First-principles data

Within r2SCAN+rVV10, p-toluidine adsorbed on a-Si3N4 slab terminated by NH2 (4.3 nm⁻²) and NH (4.3 nm⁻²) (A = 1.16 nm² per cell) (remark: one patch of a glass that a learned potential made; the slab has a lower form) is found to have a shortest distance from the molecule's H to the surface's N of 2.07 angstrom, a shortest distance from the molecule's N to the surface's H of 2.17 angstrom and a net QTAIM (Bader) charge of the adsorbed species of -0.02 e.